Calculated properties

Within MS0, Zr3Co2Cu [P4/mmm] (remark: doubtful: it includes the strain energy of another functional's geometry) is found to have a formation energy of -0.24 eV/atom.
Within r2SCAN, monoclinic Ga2 S1 Se2 [#9] is found to have a formation energy of -0.74 eV/atom.
trigonal ordered CdSn<sub>2</sub>Se<sub>2.5</sub>Te<sub>0.5</sub> [#156] was studied in PBEsol, where its formation energy equals -0.41 eV/atom.
SrFeRuO6 [P-31m] was studied in PBEsol, where its formation energy equals -1.58 eV/atom.
Within HSE06, tetragonal Bi2 Cs2 Lu2 S1 [#139] (remark: doubtful: it includes the strain energy of another functional's geometry) is found to have a formation energy of -1.14 eV/atom.
Within MACE-MPA-0 (machine-learned potential), monoclinic Mo4 Nb1 [#12] is found to have a formation energy of -0.06 eV/atom.
monoclinic ordered Ba<sub>0.5</sub>Sr<sub>0.5</sub>Ga [#5] was studied in vdW-DF3-opt2 (remark: doubtful: it includes the strain energy of another functional's geometry), where its formation energy equals -0.40 eV/atom.
orthorhombic Ag1 Hf1 Sc1 Se4 [#74] was studied in LAK (remark: doubtful: it includes the strain energy of another functional's geometry), where its formation energy equals -1.36 eV/atom.
Within r2SCAN, SrScAgTe3 [C2/m] is found to have a formation energy of -1.27 eV/atom.
monoclinic Ag2 In1 Sn1 [#11] was studied in MACE-MPA-0 (machine-learned potential) (remark: doubtful: it relaxed to a cell whose proportions differ from the given one's by over 8%), where its formation energy equals 0.01 eV/atom.
Within SevenNet-0 (machine-learned potential), orthorhombic Ag1 Cl1 Rb2 [#63] is found to have a formation energy of -1.04 eV/atom.
monoclinic Cu1 Nb1 O3 [#14] was studied in PBEsol, where its formation energy equals -2.00 eV/atom.